Computed values

crystal & case & functional & remark & ¹⁷O QCC (C_Q) [MHz] \\
\hline
amorphous InGaZnO4 & O atom (bonded to 3 Ga; 3.63 Å from the defect) at an O vacancy (charge 0; the missing O was bonded to 1 In and 2 Ga; nearest metals Ga at 1.6 Å, Ga at 1.8 Å, In at 2.3 Å, Zn at 2.9 Å and Zn at 3.0 Å) & HSE06 on r2SCAN geometries & such values missed their lab check; a learned potential made the glass & 5.29 \\